Calculated properties

pristine Mo(110), Cl atom (in ClMoO; bonded to Mo, and to Mo of the surface) of reacted MoOCl4 (split into ClMoO (on Mo) and 3 × Cl (on Mo)), at a coverage of 0.89/nm²
functional: r2SCAN+rVV10
remark: other products may be lower
Cl–Mo bond length: 2.38 Å
adsorbate–substrate bond distance d(Cl–Mo): 2.56 Å
vertical offset Δz from the highest non-H atom of the pre-adsorption surface: 2.7 Å

amorphous In-Zn oxide (In:Zn = 1:3), O atom (bonded to 2 In and 2 Zn; 2.95 Å from the defect) at interstitial H (charge -1; as a hydroxyl; nearest metals Zn at 2.2 Å, In at 2.4 Å, Zn at 2.5 Å, In at 2.6 Å and Zn at 2.6 Å)
functional: HSE06 on r2SCAN geometries
remark: such values missed their lab check; a learned potential made the glass; it may ionize in a larger cell; metals trap two of the electrons, and in HSE06 such forms are almost never as stable as charge +1; includes a lasting rearrangement of the glass
NQCC C_Q for ¹⁷O: 1.78 MHz

amorphous Si3N4 with 4.3 NH2 and 4.3 NH per nm², reaction NH2* + Hhfac → hfac* + NH3 (Hhfac = hexafluoroacetylacetone (enol)), 1.16 nm² cell, gas at 10 Pa
functional: transition-state theory on r2SCAN+rVV10
remark: this method missed its lab check on sticking probabilities; a lower path may exist; its edge-sharing tetrahedra may be unusually reactive; one patch of a glass that a learned potential made; the slab has a lower form
log10(r_net / s⁻¹) per site at 150 °C, competing reactions neglected: -1.6
log10(r_net / s⁻¹) per site at 250 °C, competing reactions neglected: -1.6
log10(r_net / s⁻¹) per site at 350 °C, competing reactions neglected: -1.5
log10(r_net / s⁻¹) per site at 450 °C, competing reactions neglected: -1.5

gas-phase ion-pair formation e⁻ + BCl2(NHMe) → BCl(NHMe)⁺ + Cl⁻ + e⁻
functional: ωB97M-V//ωB97X-D3(BJ)
remark: not checked against measurements
0 K thermochemical threshold energy: 8.16 eV

a free-standing (010) film of 7 cation layers cut from monoclinic (P21/c) Hf0.5Zr0.5O2, Hf and Zr in alternate planes, bare
functional: r2SCAN+rVV10
remark: not checked against measurements; the k-mesh can miss a band edge
E_vac − E_VBM averaged over both surfaces: 8.23 eV
EA (average of both surfaces): 4.15 eV
computed band gap E_g (counting any surface states): 4.08 eV

gas-phase reaction Zr(OMe)3(OtBu) → Zr(OH)(OMe)3 + Me2C=CH2
functional: ωB97M(2)//PBE0-D3(BJ)
remark: not checked against measurements
one-step enthalpy of the transition state relative to the reactants at 298 K: 254.4 kJ mol⁻¹

NH* + * → H* + N* on Ru(0001), with * a surface site
functional: RPBE//rev-vdW-DF2
remark: not checked against measurements
reaction energy with each species adsorbed separately: -0.15 eV

substrate-free ZrO2 film with a thickness of 16 cation layers, cut parallel to the (101) plane of the polar Pca21 crystal, c as the polar axis, unpassivated, surface polarity assigned as cleaved
functional: r2SCAN+rVV10
remark: not checked against measurements; the film left that phase as it relaxed, and what it became depends on the search
bond length averaged over cation layer 7 counting inward from the face toward which the polarization points: 2.156 Å
bond length averaged over cation layer 8 counting inward from the face toward which the polarization points: 2.154 Å
bond length averaged over cation layer 9 counting inward from the face toward which the polarization points: 2.154 Å
bond length averaged over cation layer 10 counting inward from the face toward which the polarization points: 2.156 Å
bond length averaged over cation layer 11 counting inward from the face toward which the polarization points: 2.150 Å
bond length averaged over cation layer 12 counting inward from the face toward which the polarization points: 2.156 Å

dissociative electron attachment to gas-phase WFCl3 yielding F⁻ and WCl3
functional: ωB97M-V//ωB97X-D3(BJ)
remark: not checked against measurements
0 K thermochemical threshold energy: 1.74 eV

shorted metal-ferroelectric-metal structure of Pca2_1 Hf0.5Zr0.5O2(001) with W(110) as top and bottom electrodes, 8-cation-plane ordered alloy film, W (bcc) strained to match, abrupt contacts, up-polarized single-domain state, P vs. cubic fluorite, top contact with 1/2 added H per terminal cation
functional: TASK on r2SCAN+rVV10 geometries
remark: not checked against measurements
out-of-plane electric field in the film (negative when opposite to the polarization): 1.0 MV/cm

single gas-phase pair of neutral He and Ni atoms, lowest electronic state found, relative to the separated-atom limit
functional: scalar-relativistic Hartree-Fock
remark: not checked against measurements
two-body interaction energy at 1.2 Å separation: 5.163 eV
two-body interaction energy at 1.3 Å separation: 3.723 eV
two-body interaction energy at 1.4 Å separation: 2.797 eV
two-body interaction energy at 1.5 Å separation: 2.177 eV
two-body interaction energy at 1.6 Å separation: 1.741 eV
two-body interaction energy at 1.8 Å separation: 1.163 eV

Ti substitutional at the Mo site of freestanding single-layer 2H-MoS2
functional: dielectric-dependent range-separated hybrid r2SCAN
thermodynamically stable charge state with the Fermi level at mid-gap: -1 e
upper end of the range of stable charges: 1 e
minimum stable charge state: -2 e

a free-standing (010) film of 6 cation layers cut from polar orthorhombic (Pca21) HfO2, polar axis c, with 1 × (3 O replaced by 2 N) on each face per 26 Å² cell
functional: one-shot HSE06 on r2SCAN+rVV10 orbitals and geometries
remark: this method missed its lab check; the k-mesh can miss a band edge
ionization energy from the bulk VBM averaged over both surfaces: 8.32 eV

zinc-blende Si0.5Ge0.5, Mn_Si center, ordered-alloy cell, N↑ − N↓ equivalent to 3 μB with defect charge 0 and 4 μB with defect charge -1
functional: r2SCAN + one-dimensional multiphonon theory with HSE06 coupling
remark: may be a broken-symmetry spin state; from an extrapolated curve; other routes probably dominate; such values missed their lab check badly, and real capture can be far faster
electron-capture cross section of the 0 charge state at 300 K, direct multiphonon process: 7.1e-23 cm²
direct MPE hole capture cross section at 300 K (initial charge -1): 3e-22 cm²

CoSi2 in Fm-3m, #225, F_i center
functional: GGA-PBEsol
remark: not checked against measurements
formation energy above that of the most favorable F site, at the Co-rich extreme where the formation energy of a native defect falls to zero: 1.00 eV
formation energy above that of the most favorable F site, at the Si-rich extreme where the formation energy of a native defect falls to zero: 1.86 eV
defect formation energy relative to the lowest-energy F site, with chemical potentials halfway between their extremes: 1.43 eV

individual molybdenum atom adsorbed on Si(111) whose outermost atoms are each terminated by one hydrogen atom, allowing chemical reaction with the surface
functional: r2SCAN+rVV10
remark: this method missed its lab check; it reacts with the surface, and a lower structure may well be missing
atomic binding energy to the surface, referenced to the atom in vacuum (positive if bound): 2.42 eV

amorphous InGaZnO4 with 6.9×10¹⁴ OH/cm², reaction O-H* + O-Ti(OiPr)3* → (O)2Ti(OiPr)2* + iPrOH (later ligand exchange; following O-H* + Ti(OiPr)4 → O-Ti(OiPr)3* + iPrOH; the grafted Ti is bonded to one O and one OH of the surface), 1.16 nm² slab cell
functional: r2SCAN+rVV10
remark: not checked against measurements; one patch of a glass that a learned potential made
E_rxn to fully separated products: 1.09 eV
E_rxn, adsorbed final state, no desorption: 0.12 eV
energy needed to release the adsorbed product into the gas phase: 0.97 eV

amorphous SiO2 slab with an areal density of 4.1 OH per nm², etch step (*O)2SiF2 + HF(g) + HF(g) → (*O)SiF3 + *OH + HF(g) (HF breaking the Si-O back bond, with a second HF as the proton's relay), Si site with initial d(Si–F) = 1.58, 1.58 Å and d(Si–O) = 1.59, 1.61 Å, 1.45 nm² supercell
functional: r2SCAN+rVV10
remark: one patch of a glass that a learned potential made; one site of one small amorphous model; the reference surface relaxed to a lower form; the surface is metastable, as it has a lower form
change in zero-point energy from the adsorbed state to the transition state: -0.10 eV
change in zero-point energy from the separated reactants to the transition state: 0.06 eV
ΔZPE of co-adsorption of both reactants, pre-reaction: 0.16 eV
ZPVE correction to ΔE_rxn (separated products relative to separated reactants): 0.08 eV

Si dangling bond (backed by two N and one O) with B in place of the Si near the interface of Si4O5N2 on Si(001), d_int = 1.9 Å (in a-Si4O5N2, from interface #1)
functional: HSE06
remark: one site in one model; not checked against measurements
passivation reaction energy (negative if exothermic) exchanging atoms with α-rhombohedral B and Si (Fermi level at mid-gap of Si): -0.15 eV

lithium- and niobium-codoped wurtzite GaN, with 16.7% and 16.7% of cation sites occupied, respectively, no applied stress, one SQS realization with cell contents Ga32Li8Nb8N48
functional: HSE06
remark: not checked against measurements
a-axis lattice parameter: 3.263 Å
c: 5.140 Å

pristine Rh(111), O atom (in CO; bonded to C; one of 2 alike) of reacted W(CO)6 (split into C4O4W (on Rh) and 2 × CO (on Rh)), at a coverage of 1.01/nm²
functional: PBEsol ΔSCF on r2SCAN+rVV10 geometries
remark: its lab check passed, but had no case like this; other products may be lower
O 1s core-level binding energy (CLBE, Fermi-level reference, aligned to one measured peak): 530.42 eV

Pd5MgP in P4/mmm, #123
functional: r2SCAN with spin–orbit coupling + Boltzmann transport
remark: the same calculation in r2SCAN missed its lab check
electron-phonon resistivity at 295 K along [100]: 12.9 μΩ·cm
electrical resistivity due to phonon scattering at 295 K, current along c: 8.80 μΩ·cm
direction-averaged phonon-limited resistivity at 295 K: 11.2 μΩ·cm

Si nitride Si-N bond cleavage by HF2⁻ (Si(NH2)2F-NHSiH3 cluster, aqueous phase), no further explicit waters, etchant at 1 mol/L, associative path
functional: ωB97M-V/SMD//B3LYP-D4
remark: this method missed its lab check; the change with temperature is unreliable; probably overstates the barrier, as another protonated group would leave first; with so few waters the separated reactants lie too high, so the etchant seems too reactive; ωB97M-V's Si-N barriers are far below those from measured etch rates
effective activation Gibbs energy at 80 °C (maximum rise above the lowest preceding minimum, reactants and off-path minima included): 49.2 kJ mol⁻¹
log10 of the per-bond transition state theory rate in s⁻¹ at 80 °C in 1 M etchant: 5.6

ferroelectric TaLiO3 in R3c, #161, Si_Ta center
functional: r2SCAN with HSE06 band edges
remark: this method missed its lab check
q_max (stable charge states): 3 e
lowest thermodynamically stable charge state: -1 e